Calculations on a (001)-oriented surface of scheelite hafnium germanate (film thickness 8.0 Å) with GGA-PBE yield a surface energy of 0.88 J/m2.

Calculations on Zn2TeSe (Cm) with GGA-PBEsol yield a me* of 0.09 m₀.

With HSE06@PBE, we obtain for a sheet of GeSiP2 (Cm) (2 layers) a theoretical energy band gap of 1.26 eV.

Calculations on a (112̄0)-oriented surface of Co₆Cu (R3̄m) (film thickness 3.7 Å) with GGA-PBEsol yield an average nearest-neighbor distance of 2.301 Å, a distance between the top and bottom atomic planes of the slab of 2.429 Å and a closest atom–atom distance of 2.211 Å.

Calculations on Cd₃PbS₂Se₂ (I4/mmm) with GGA-PBEsol (remark: doubtful: the cell and its end members may not have kept one structure) yield an enthalpy of mixing ΔH_mix from the P4/mmm end members Pb₂SSe and Cd₂SSe of 12.42 meV per atom.

Calculations on Ge₄STe₃ (Cm) with LAK (remark: doubtful: it includes the strain energy of another functional's geometry) yield a formation energy from the elements of 0.02 eV atom⁻¹.

With revPBE, we obtain for CN₂Ta₃ (P6̄m2) a N(E) within ~0.4 eV of EF of 0.398 states/eV per atom.

With PBEsol+D3, we obtain for a neutral Al vacancy in AlGaO3 (R32) (40-atom cell) a cell spin magnetic moment of 3 Bohr magnetons and a largest single-site spin moment (m_max) of 0.365 Bohr magnetons.

Calculations on Cd₂MgS₄Zn (I4̄) with PET-OMat-S (machine-learned potential) yield a single-crystal elastic constant C44 of 30.09 GPa, a highest Γ-point phonon frequency of the simulation cell of 337.0 1/cm, a VRH Poisson's ratio of 0.332, a vL (polycrystal) of 4.703 km/s, a transverse wave speed cT in a polycrystalline solid of 2.361 km/s and an elastic-constant Debye temperature TD of 274.1 K.

Calculations on a (0001)-oriented surface of hexagonal close-packed lanthanum (film thickness 9.1 Å) with PBE+D3(BJ) (remark: doubtful: it includes the strain energy of another functional's geometry) yield a surface energy of 0.98 J/m2.

With HSE06@PBE, we obtain for a (100)-oriented surface of AsGa₆P₃Sb₂ (C2) (film thickness 18.4 Å) an electron affinity (EA) of 3.87 eV.

With WC, we obtain for a (110)-oriented surface of cubic aluminum arsenide (film thickness 8.0 Å) an ionization energy of 5.37 eV. Experimentally, AlAs (F-43m) has an ionisation energy of 6 eV.